DFT results

Task: estimate the PET-OMAD-S (machine-learned potential) result for In₂GaAlSb₄ in Cm, monoclinic.
Answer: volume per atom 32 Å3/atom

Experiment gives MgO (rocksalt, Fm-3m) an electron affinity of 0.85 eV (300 K).
Task: estimate the PBE+D2 result for the MgO (001) surface (film 12.6 angstroms in thickness).
Answer: conduction band minimum below the vacuum level 1.5 eV

Q: What does LDA give for orthorhombic NbTa$_{2}$Si$_{6}$ in No. 21 (remark: doubtful: it includes the strain energy of another functional's geometry)?
A: The heat of formation is -0.6 eV/atom.

Task: estimate the r²SCAN result for monoclinic HgCd$_{3}$SeS$_{3}$ in No. 6 (remark: doubtful: it includes the strain energy of another functional's geometry).
Answer: heat of formation -0.6 eV/atom